r²SCAN+rVV10 run on ferroelectric Pca2_1 Hf0.5Zr0.5O2(001) film sandwiched between Ti-terminated TiN(111) electrodes under short-circuit conditions, 8 cation planes thick, ordered alloy, rock-salt TiN strained to fit the film, abrupt single-domain model, polarization counted from cubic fluorite, polarized from bottom to top, with one O vacancy between cation planes 6 and 7 from the bottom, on a site that is threefold in the bulk, one per 79 Å², neutral cell (remark: not checked against measurements; the film became distorted at an interface) finished: uncorrected E_vac relative to O2 at 0 K = 6.45 eV, number of electrons donated by the defect to the bottom electrode's own atoms (Bader analysis) = -0.02, number of electrons donated by the defect to the top electrode's own atoms (Bader analysis) = 0.00
LDA on r²SCAN+rVV10 geometries run on short-circuited Mo(110)/Hf0.5Zr0.5O2(001)/Mo(110) capacitor with a polar Pca2_1 film, 8 cation planes thick, ordered alloy, bcc Mo strained to fit the film, abrupt single-domain model, polarization counted from cubic fluorite, polarized from bottom to top, with one O vacancy in the outermost layer at the top interface, one per 79 Å², neutral cell (remark: not checked against measurements) finished: uncorrected E_vac relative to O2 at 0 K = 4.45 eV